DFT results

When Zn2InSb2 [P-3m1] is calculated with r2SCAN+rVV10, the ΔEf is -0.04 eV atom⁻¹. When Nb₆FeSn [Pm3̄, No. 200] is calculated with r²SCAN, the Fermi-level DOS including spin-orbit effects is 0.97 per eV per atom. We ran r²SCAN on BaSrCu₂As₄ [Amm2, No. 38] and found that its CIE 1976 lightness is 69, its CIE a* is 4, its CIELAB b* (+ yellow, − blue) is 6 and its colour coordinate C* (CIELAB) is 7. When FeVSe₂ [P2₁/c, No. 14] is calculated with r2SCAN+rVV10 shifted to the HSE06 gap, the calculated absorption threshold measured from the band-gap energy is 0.00 eV, the direct absorption onset at α = 10 μm⁻¹ is 1.50 eV, the optical absorption coefficient for vertical transitions at a wavelength of 589 nm is 34 per μm and the limiting efficiency of a 0.5-micrometre-thick solar cell based on the direct absorption spectrum is 31.1 %. When ZrPt5Sb [P4/mmm] is calculated with r²SCAN, the optical reflectivity R at 450 nm is 67 %, the optical reflectivity R at 550 nm is 63 %, the optical reflectivity R at 633 nm is 55 % and the optical reflectivity R at 650 nm is 54 %. We ran r2SCAN+rVV10 on the 119Sn Mössbauer spectrum of Pa2Sn2Se7 [Imm2] and found that its site-averaged isomer shift δIS (CaSnO₃ or SnO₂ reference) is 3.52 mm/s. We ran r2SCAN+rVV10 on C20H20F6O4PS8 [P-1] and found that its optical reflectivity R at 450 nm is 16 %, its optical reflectivity R at 550 nm is 11 %, its optical reflectivity R at 633 nm is 8 % and its optical reflectivity R at 650 nm is 7 %. When CaMg2Zn2Ga2 [R-3m] is calculated with r²SCAN, the volume-specific absorption cross-section σ_abs/V of a small sphere in H₂O (400–700 nm) is 12 μm²/μm³ and the volume-specific absorption cross-section σ_abs/V of a small sphere in H₂O (700–1350 nm) is 3.8 μm²/μm³.